compound, case, theory, remark, result
clean GaN(10-10), "ordered monolayer of the carboxylic acid C12H24O2 (R-COOH → RCOO* + H*, R = undecyl, H* on a surface anion), 2.43 molecules per nm², 2 per cell", rev-vdW-DF2, -, no. of gauche bonds in tails 0 per cell; number of adsorbate–surface bonds averaged over the molecules 2 per molecule; mean d(O_mol–Ga_surf) 1.99 Å
bare (110)-oriented copper surface, "ordered monolayer of the amine C18H39N (R-NH2 → RNH2*, R = octadecyl), 4.46 molecules per nm², 2 per cell", rev-vdW-DF2, -, no. of gauche bonds in tails 0 per cell; number of adsorbate–surface bonds averaged over the molecules 1 per molecule; mean d(N_mol–Cu_surf) 2.10 Å
bare (0001)-oriented cobalt surface, "ordered monolayer of the phosphonic acid C10H6F17O3P (R-PO(OH)2 → RPO3H* + ½ H2, R = 1H,1H,2H,2H-perfluorodecyl), 2.72 molecules per nm², 1 per cell", rev-vdW-DF2, -, no. of gauche bonds in tails 0 per cell; number of adsorbate–surface bonds averaged over the molecules 3 per molecule; mean d(O_mol–Co_surf) 2.12 Å
bare Ir(111), "ordered monolayer of the carboxylic acid C9H18O2 (R-COOH → RCOO* + ½ H2, R = octyl), 3.93 molecules per nm², 1 per cell", rev-vdW-DF2, -, no. of gauche bonds in tails 0 per cell; number of adsorbate–surface bonds averaged over the molecules 2 per molecule; mean d(O_mol–Ir_surf) 2.11 Å
uncoated rutile-phase TiO2(110), "ordered monolayer of the sulfonic acid C18H38O3S (R-SO3H → RSO3* + H*, R = octadecyl, H* on a surface anion), 5.23 molecules per nm², 2 per cell", rev-vdW-DF2, "sensitive to the slab's thickness; not every molecule is bonded to the surface; protons moved, so the layer isn't quite the equation's product", no. of gauche bonds in tails 0 per cell; number of adsorbate–surface bonds averaged over the molecules 1 per molecule; mean d(O_mol–Ti_surf) 2.08 Å
bare RuAl(110), "ordered monolayer of the sulfonic acid C4H10O3S (R-SO3H → RSO3* + ½ H2, R = butyl), 3.99 molecules per nm², 1 per cell", rev-vdW-DF2, r2SCAN+rVV10's magnetism here may be an artefact, no. of gauche bonds in tails 0 per cell; number of adsorbate–surface bonds averaged over the molecules 2 per molecule; mean d(O_mol–Ru_surf) 2.14 Å
"bare WC(0001), ending in W", "ordered monolayer of the carboxylic acid C9H18O2 (R-COOH → RCOO* + ½ H2, R = octyl), 3.9 molecules per nm², 2 per cell", rev-vdW-DF2, "a carboxylate has bent over, and binds through its carbon too", no. of gauche bonds in tails 0 per cell; number of adsorbate–surface bonds averaged over the molecules 3.5 per molecule; mean d(O_mol–W_surf) 2.06 Å; mean d(C_mol–W_surf) 2.50 Å
clean AlN(10-10), "ordered monolayer of the amine C4H11N (R-NH2 → RNH2*, R = butyl), 2.59 molecules per nm², 2 per cell", rev-vdW-DF2, "protons moved, so the layer isn't quite the equation's product", no. of gauche bonds in tails 0 per cell; number of adsorbate–surface bonds averaged over the molecules 1.5 per molecule; mean d(N_mol–Al_surf) 1.99 Å